- Ir(111) with adsorbed cyclo-SiSiSi: rev-vdW-DF2 (remark: an adsorbate's atoms are at most weakly bonded to each other) Bader charge on the adsorbate (net) 2.46 e, ΔΦ (after minus before adsorption) at one adsorbate per 1.03 nm² -0.37 eV, wavenumber of the stiffest harmonic adsorbate mode 319 cm-1
- 2H-stacked WSe$_2$ (P63/mmc) in which tantalum substitutes for 2% of the tungsten atoms (impurity density 3.2×10²⁰ cm⁻³), bulk layered crystal, periodic array of neutral dopants, at the undoped r2SCAN+rVV10 lattice, no spin-orbit coupling: r²SCAN on r²SCAN+rVV10 geometries (remark: not checked against measurements) energy of the VBM above the Fermi level for the undoped host at the same hole concentration, assuming rigid bands 0.200 eV, rigid-band density of states at the Fermi level of the undoped host at the same hole concentration 2.5e+21 per eV per cm³
- CH$_2$NH(ads) → CH$_2$N(ads) + H(ads) on the Rh(111) surface: rev-vdW-DF2 (remark: not checked against measurements) reaction energy at infinite separation of the adsorbed species -0.19 eV
- rutile germanium dioxide (space group P4$_2$/mnm), hydrogen interstitial adjacent to a vacant germanium site (H$_{\mathrm{i}}$–Va$_{\mathrm{Ge}}$), in its lowest form at each charge: DD-r²SCAN (remark: the supercell may bias an open shell's anisotropy; not checked against measurements) lowest principal value of the elastic dipole tensor for q = -2, E$_F$ = E$_{VBM}$ (positive = expansive) 0.6 eV, elastic dipole P$_{mid}$ (intermediate eigenvalue, positive for outward expansion of the crystal), charge -2, E$_F$ = VBM 9.9 eV, maximum principal elastic dipole, charge -2, E$_F$ − E$_{VBM}$ = 0 (positive for expansion) 14.6 eV
- non-crystalline TiO$_2$ with 4.1 surface OH groups per square nanometer, reaction O-H* + Ru(tmm)(CO)3 → O-Ru(CO)3(tmm·H)* (Ru(tmm)(CO)3 = tricarbonyl(trimethylenemethane)ruthenium) at a full inhibitor layer of acetylacetone (enol) (bound by Hacac + OH* → C5H7O2* + H2O; 2.0 per nm²), less one molecule per cell,, 1.46 nm² cell: ωB97M-V//r²SCAN+rVV10 (remark: not checked against measurements; one patch of a glass that a learned potential made) transition-state energy relative to the separated reactants 0.28 eV, activation energy from the adsorbed state 1.13 eV, ΔE$_{rxn}$ (separated reactants → adsorbed products) -0.68 eV
- non-crystalline Ta$_2$O$_5$ with 4.7 surface OH groups per square nanometer, MoO2Cl2 adsorbed on a full inhibitor layer of butanethiol (bound by BuSH + OH* → C4H9S* + H2O; 3.1 per nm²), less one molecule per cell,, 1.27 nm² cell: transition-state theory on HSE06-D3(BJ)//r²SCAN+rVV10 (remark: not checked against measurements; one patch of a glass that a learned potential made; the slab has a lower form; with estimated vibrations) activation energy of non-dissociative desorption at 400 °C (Arrhenius) 1.13 eV, log10 of the rate coefficient for molecular desorption in s⁻¹ at 250 °C 6.7, log10 of the rate coefficient for molecular desorption in s⁻¹ at 400 °C 9.1, log10 of the rate coefficient for molecular desorption in s⁻¹ at 550 °C 10.6
- S-phase Al$_2$CuMg: DFT-PBEsol (remark: not checked against measurements) ħ²ω_p² (Drude, E ∥ a) 46.8 eV², b-axis Drude plasma energy squared 30.2 eV², square of the intraband plasma energy along the c axis 50.0 eV²
- NH$_3$/Si$_{0.5}$Ge$_{0.5}$(100)-p(2×2), bare surface, buckled dimers, coverage 0.82 per nm², intact: rev-vdW-DF2//r²SCAN+rVV10 (remark: the same calculation in r2SCAN+rVV10 missed its lab check; one random arrangement of the alloy) adsorbate binding energy E$_b$ (more negative = stronger binding) -1.35 eV